DFT results

cubic GaAs, Zr_Ga, charge 0, spin 1/2, about D2 symmetry, nucleus: Ga with 4 As at 2.45 Å, 8.03 Å from the atom with the most spin, mean of 4 alike
functional: hybrid DFT (HSE06)
net spin on the atom (in its Voronoi cell): 0.001 electrons

amorphous oxide with a metal composition of In:Ga:Zn = 1:4:1, Ga atom (bonded to 5 O at 1.83 to 2.06 Å), defect-free quenched configuration #7
functional: r²SCAN with semicore states
remark: such values missed their lab check; a learned potential made the glass; the sign means little, as η is near 1
quadrupole coupling C_Q of ⁷¹Ga: 11.6 MHz

bare Cu(111), C atom (bonded to 3 H and C; one of 3 alike) of intact adsorbed AsH2(tBu), coverage 1.14 per nm²
functional: PBEsol ΔSCF on r²SCAN+rVV10 geometries
remark: its lab check passed, but had no case like this; the hole is probably overscreened in this small cell
core-level C 1s binding energy (from the Fermi level, calibrated to one measured line): 284.81 eV

SiH3CH3 adsorbed on the PF3-precovered Si-terminated NiSi2(111) surface (1.7 PF3/nm²), surface cell area 1.15 nm²
functional: r²SCAN+rVV10//rev-vdW-DF2
remark: the same calculation in rev-vdW-DF2 missed its lab check on clean surfaces
adsorption energy (negative if bound): -0.31 eV
change in adsorption energy from the clean surface (positive if weaker): -0.04 eV

HfSiO4 (I41/amd), (P_Si + N_O) complex, charge -1, spin 1/2, about C1 symmetry, nucleus: P with 3 O at 1.55 to 1.58 Å and 1 N at 1.56 Å, part of the defect, 3.65 Å from the atom with the most spin
functional: DD-PBE0 on HSE06 geometries
remark: this charge is never the stable one
net spin on the atom (in its Voronoi cell): 0.010 electrons

SnSSe/GaSe (top/bottom) heterobilayer, AbbA BcA, SnSSe layer sequence Se-Sn-S from below, anion positions in capital letters, lowest plane first, strained to remove the lattice mismatch
functional: rev-vdW-DF2
remark: not checked against measurements
electrostatic potential step (vacuum above minus below): -427.7 mV
interlayer shear mode of rigid layers: 14.4 cm-1
interlayer breathing mode of rigid layers: 27.4 cm-1

amorphous In-Ga-Zn oxide (In:Ga:Zn = 2:3:1), H atom (of a hydroxyl; nearest O at 0.978 and 1.95 Å; its O has In at 2.09 Å (which has 6 O), Ga at 2.15 Å (5 O), In at 2.29 Å (6 O)) at interstitial H (charge +1; as a hydroxyl; nearest metals Ga at 2.5 Å, In at 2.6 Å, Ga at 2.7 Å, In at 2.9 Å and Ga at 2.9 Å)
functional: HSE06 on r²SCAN geometries
remark: such values missed their lab check, which had only other elements; a learned potential made the glass
quadrupole coupling C_Q of ²H: 0.254 MHz
field-gradient asymmetry η: 0.03

gaseous Fe(CO)3(NCMe), name: (acetonitrile)tricarbonyliron
functional: PBE0-D3(BJ)//ωB97X-D3(BJ)
remark: not checked against measurements; the double hybrid and the other functionals disagree
anion vertical detachment energy (the anion is rearranged): 2.42 eV

amorphous InGaO_x (In/Ga = 1/5), In atom (bonded to 6 O; 2.56 Å from the defect) at interstitial H (charge -1; as a hydroxyl; nearest metals Ga at 2.2 Å, In at 2.6 Å, Ga at 2.8 Å, Ga at 2.8 Å and Ga at 3.1 Å)
functional: LAK on r²SCAN geometries
remark: such values missed their lab check, which had only other elements; a learned potential made the glass; metals trap two of the electrons, and in HSE06 such forms are almost never as stable as charge +1; includes a lasting rearrangement of the glass; the sign means little, as η is near 1
quadrupole coupling C_Q of ¹¹⁵In: -110 MHz

SiH2Cl2* → SiHCl2* + H* on Si-terminated NbSi2(10-12) with 13.7 Si/nm² preadsorbed, surface cell area 1.53 nm²
functional: harmonic transition-state theory on optB88-vdW//rev-vdW-DF2
remark: the same calculation in rev-vdW-DF2 missed its lab check on clean surfaces' barriers; the surface itself rearranges; the layer has a lower arrangement that the search missed
log10 of the backward rate constant in s⁻¹ (300 °C, per site at unit coverages): -1.5

bare monoclinic-phase ZrO2 (-111) substrate, N atom (bonded to 2 C and Ta; one of 3 alike) of intact adsorbed Ta(NMe2)5, adsorbed at a surface density of 0.75 × 10¹⁴ per cm²
functional: r²SCAN on r²SCAN+rVV10 geometries
remark: partly dissociated, with a bond stretched by over 18%
Bader charge of N (ground state): -1.24 e
Bader charge of N (with the core hole, counting its charge): -1.19 e
adsorbate's gain of Bader electrons with the core hole (which overstates the charge transfer): 0.18
range of the initial-state N 1s shifts over the like atoms (highest less lowest): 0.21 eV

the reaction SiCl2F* → SiClF* + Cl* on Si/Ti-terminated C54-TiSi2(131) (axes a < b < c)
functional: RPBE//rev-vdW-DF2
remark: not checked against measurements
reaction energy (each species adsorbed separately): -0.80 eV